Simulation summary

compound & space group & system & method & result & observed \\
\hline
anatase-type SnO2 & I41/amd & - & PBEsol & unit-cell parameter a 4.014 Å; c lattice constant 10.25 Å; theoretical density 6.062 g/cm3; mean nearest-neighbour distance 2.064 Å & SnO2 (cassiterite, P42/mnm): density = 6.8 g/cm³ (natural mineral, specific gravity) \\
GeCu2O4 & I-42m, No. 121 & - & PBE & unit-cell parameter a 5.273 Å; c lattice constant 6.151 Å; theoretical density 5.120 g/cm3; mean nearest-neighbour distance 1.843 Å & - \\
La2GaAlO6 & R-3, No. 148 & - & LDA & unit-cell parameter a 5.393 Å; c lattice constant 13.05 Å; theoretical density 7.129 g/cm3; mean nearest-neighbour distance 1.999 Å & - \\
MgSnO3 & R3c, No. 161 & -2% uniaxial strain along [0001] & PBEsol & unit-cell parameter a 5.282 Å; c lattice constant 13.76 Å; theoretical density 5.723 g/cm3; mean nearest-neighbour distance 2.036 Å; shortest O nearest-neighbour distance 2.035 Å; maximum first-shell O–neighbour separation r_max 2.169 Å & - \\
Mn3AlC & Pm-3m, No. 221 & no spin & PBEsol & unit-cell parameter a 3.738 Å; theoretical density 6.481 g/cm3; mean nearest-neighbour distance 2.024 Å & Mn3AlC (cubic, fcc metal sublattice with interstitial C, Pm-3m): a = 3.87 Å \\
RuCoSi4 & R-3m & at 6 GPa & r²SCAN & unit-cell parameter a 3.679 Å; c lattice constant 20.37 Å; theoretical density 5.683 g/cm3; mean nearest-neighbour distance 2.282 Å; shortest Ru nearest-neighbour distance 2.423 Å; maximum first-shell Ru–neighbour separation r_max 2.536 Å & - \\
LaScAl2O6 & Imm2, No. 44 & +1% uniaxial strain along [001] & r²SCAN & unit-cell parameter a 5.292 Å; unit-cell edge length b 7.387 Å; c lattice constant 5.279 Å; theoretical density 5.373 g/cm3; mean nearest-neighbour distance 1.964 Å; shortest Al nearest-neighbour distance 1.868 Å & - \\
PbGa4Te7 & P-3m1 & -3% biaxial strain in the (0001) plane & PBE+D3(BJ) & unit-cell parameter a 4.006 Å; c lattice constant 22.76 Å; theoretical density 7.242 g/cm3; mean nearest-neighbour distance 2.822 Å; shortest Te nearest-neighbour distance 2.732 Å; maximum first-shell Te–neighbour separation r_max 3.177 Å & - \\
HfSSe & P2/m, No. 10 & -1.5% biaxial strain in the (100) plane & PBE+D3(BJ) & unit-cell parameter a 5.988 Å; unit-cell edge length b 3.603 Å; c lattice constant 6.225 Å; theoretical density 7.161 g/cm3; mean nearest-neighbour distance 2.569 Å; shortest Se nearest-neighbour distance 2.649 Å & - \\
W2Se3S & - & ultrathin sheet & PBE & unit-cell parameter a 3.287 Å; unit-cell edge length b 5.689 Å; mean nearest-neighbour distance 2.483 Å; vertical height h between the lowest and highest atoms 3.414 Å; shortest W nearest-neighbour distance 2.417 Å; maximum first-shell W–neighbour separation r_max 2.558 Å & - \\
CoCu3 & Pmmm & +1% biaxial strain in the (001) plane & PBEsol & unit-cell parameter a 2.479 Å; unit-cell edge length b 3.635 Å; c lattice constant 4.995 Å; theoretical density 9.208 g/cm3; mean nearest-neighbour distance 2.471 Å; shortest Cu nearest-neighbour distance 2.464 Å & - \\
GeSi2N4 & R3m, No. 160 & +1.2% uniaxial strain along [1-100] & PBE & unit-cell parameter a 5.681 Å; c lattice constant 13.86 Å; theoretical density 4.792 g/cm3; mean nearest-neighbour distance 1.868 Å; shortest N nearest-neighbour distance 1.815 Å; maximum first-shell N–neighbour separation r_max 2.002 Å & - \\
LiCr3Zn2O8 & R-3m, No. 166 & - & PBE+U & unit-cell parameter a 5.946 Å; c lattice constant 14.40 Å & - \\
TaVO5 & Cm & +4.5% uniaxial strain along [100] & PBEsol & unit-cell parameter a 12.95 Å; unit-cell edge length b 3.671 Å; c lattice constant 3.850 Å; theoretical density 5.659 g/cm3; mean nearest-neighbour distance 1.808 Å; shortest Ta nearest-neighbour distance 1.909 Å & - \\
NbMo3S8 & Imm2, No. 44 & -0.8% uniaxial strain along [100] & PBE+D3(BJ) & unit-cell parameter a 3.164 Å; unit-cell edge length b 23.84 Å; c lattice constant 5.537 Å; theoretical density 5.066 g/cm3; mean nearest-neighbour distance 2.405 Å; shortest Nb nearest-neighbour distance 2.430 Å & - \\
HfSn3S8 & P2/m & - & PBE+D3(BJ) & unit-cell parameter a 6.353 Å; unit-cell edge length b 3.644 Å; c lattice constant 11.61 Å; theoretical density 4.888 g/cm3; mean nearest-neighbour distance 2.564 Å; lattice parameter β (conventional cell) 90.82 ° & - \\